At the PET-OMat-S (machine-learned potential) level, V2RhC (space group R-3m) shows a ΔEf of -0.50 eV/atom.

According to DFT (LDA), HfNi2Si2 (space group I4/mmm) has a volume of 13.0 Å³/atom.

At the DFT (PBEsol) level, Ti4Cr (space group I4/m) ((001) biaxial strain, ε = +3%) shows a DOS within ~0.2 eV of EF of 1.499 states/eV per atom, an elastic strain energy of 17.40 meV atom⁻¹ and a mean in-plane normal stress in the tension-positive convention of 5.632 GPa.

At the hybrid DFT (HSE06) level, Ba2FeSbO6 (space group Fm-3m) (remark: not the ground state; without LO-TO splitting) shows a highest phonon wavenumber at q = 0 (without LO–TO splitting) of 739 cm⁻¹.

According to rVV10, Ge2S3Se (space group Cm) has a ΔEf of -0.32 eV/atom.

At the DFT (r2SCAN) level, LaAu2InO4 (space group P-3m1) shows a ΔEf of -1.66 eV/atom.

At the hybrid DFT (HSE06) level, SrCaAg2Ni2Si4 (space group C222) shows a calculated band gap of 0.00 eV.

At the DFT (LDA) level, VWMoRu (space group F-43m) shows a B0 of 302 GPa.

At the DFT (r2SCAN) level, Cs2SeF2Cl4 (space group I4/mmm) (+1.5% uniaxial strain along [110]) shows a cell length a of 7.166 Å, a unit-cell edge length c of 10.26 Å, a calculated density of 3.306 g cm⁻³, a ⟨dNN⟩ of 2.520 Å, a shortest bond length from Se to its first coordination sphere of 1.914 Å and a longest center-to-vertex distance in the Se coordination polyhedron of 1.914 Å.

According to DFT (r2SCAN), Cu2In2STe3 (space group C2) has a calculated density of 5.762 g cm⁻³, a ⟨dNN⟩ of 2.469 Å, a cell length a of 13.54 Å, a length of lattice vector b of 6.049 Å, a unit-cell edge length c of 6.068 Å and an interaxial angle β in the conventional cell of 116.6 °.

At the DFT (r2SCAN) level, ScGaB2N4 (space group Cmmm) shows a DOS within ~0.2 eV of EF of 0.159 states/eV per atom.

According to PET-OMAD-S (machine-learned potential), Ga5P2As2Sb (space group R3m) (remark: without LO-TO splitting) has a highest phonon wavenumber at q = 0 (without LO–TO splitting) of 352 cm⁻¹.

At the DD-PBE0 level, IrOCl (space group P3m1) shows a calculated band gap of 1.91 eV.

At the hybrid DFT (HSE06) level, VCo3Zn2 (space group P4/mmm) shows a volume of 11.4 Å³/atom.

According to SevenNet-l3i5 (machine-learned potential), Fe4Ga3Ge (space group P4/mmm) has a G_Hill of 58.41 GPa, a Young's modulus (Voigt–Reuss–Hill average) of 152.7 GPa, a second-order elastic constant C11 of 182.8 GPa, a second-order elastic constant C12 of 113.3 GPa, a second-order elastic constant C13 of 114.0 GPa and a second-order elastic constant C33 of 149.8 GPa.

At the DFT (LDA) level, GaAl2BP4 (space group R3m) shows a volume of 17.7 Å³/atom.